First-principles data

We ran optB88-vdW//rev-vdW-DF2 on the reaction MoH2(EtCp)2(g) + 4 CH3CH2OH(g) → Mo(s) + 4 CH3CHO(g) + 7 C2H4(g) (remark: this method missed its lab check, putting depositions too far uphill) and found that its ZPE-uncorrected reaction energy (electronic energies only) is 5.63 eV, its reaction free energy at 200 °C with each gas at 1 bar is 0.02 eV, its reaction free energy at 300 °C with each gas at 1 bar is -1.01 eV and its reaction free energy at 400 °C with each gas at 1 bar is -2.03 eV.
We ran rev-vdW-DF2 on the reaction 1/2 [RhCl(CO)2]2(g) + 1/2 HCOOH(g) → Rh(s) + 1/2 CO2(g) + 2 CO(g) + HCl(g) (remark: this method missed its lab check, putting depositions too far uphill) and found that its ZPE-uncorrected reaction energy (electronic energies only) is 1.60 eV, its reaction free energy at 200 °C with each gas at 1 bar is -0.22 eV, its reaction free energy at 300 °C with each gas at 1 bar is -0.56 eV and its reaction free energy at 400 °C with each gas at 1 bar is -0.89 eV.
We ran RPBE//rev-vdW-DF2 on the reaction Ru(CH2CHCHCH2)(PhEt)(g) + 24 N2O(g) → Ru(s) + 12 CO2(g) + 8 H2(g) + 24 N2(g) (PhEt: ethylbenzene) (remark: this method missed its lab check, putting depositions too far uphill) and found that its ZPE-uncorrected reaction energy (electronic energies only) is -56.53 eV, its reaction free energy at 200 °C with each gas at 1 bar is -71.65 eV, its reaction free energy at 300 °C with each gas at 1 bar is -74.29 eV and its reaction free energy at 400 °C with each gas at 1 bar is -76.99 eV.
We ran rev-vdW-DF2 on the reaction 3 MoH2Cp2(g) + 2 Si2Cl6(g) → Mo3Si(s) + 3 SiCl4(g) + 6 CpH(g) (remark: this method missed its lab check, putting depositions too far uphill) and found that its ZPE-uncorrected reaction energy (electronic energies only) is -0.79 eV, its reaction free energy at 200 °C with each gas at 1 bar is -3.70 eV, its reaction free energy at 300 °C with each gas at 1 bar is -4.33 eV and its reaction free energy at 400 °C with each gas at 1 bar is -4.94 eV.
We ran rev-vdW-DF2 on the reaction Ru(Me-amd)2(CO)2(g) + SiH3CH3(g) → RuSi(s) + 2 CH3NCCH2(g) + 2 HCN(g) + 2 CO(g) + 4 H2(g) + CH4(g) (Me-amd: N,N'-dimethylacetamidinate) (remark: this method missed its lab check, putting depositions too far uphill) and found that its ZPE-uncorrected reaction energy (electronic energies only) is 7.36 eV, its reaction free energy at 200 °C with each gas at 1 bar is 0.29 eV, its reaction free energy at 300 °C with each gas at 1 bar is -0.96 eV and its reaction free energy at 400 °C with each gas at 1 bar is -2.21 eV.
When the reaction Ir(acac)(CO)2(g) → Ir(s) + CH3C(O)CHCCH2(g) + 1/2 CO2(g) + 3/2 CO(g) + 1/2 H2O(g) (acac: acetylacetonate) is calculated with rev-vdW-DF2 (remark: this method missed its lab check, putting depositions too far uphill), the ZPE-uncorrected reaction energy (electronic energies only) is 2.66 eV, the reaction free energy at 200 °C with each gas at 1 bar is 0.55 eV, the reaction free energy at 300 °C with each gas at 1 bar is 0.15 eV and the reaction free energy at 400 °C with each gas at 1 bar is -0.24 eV.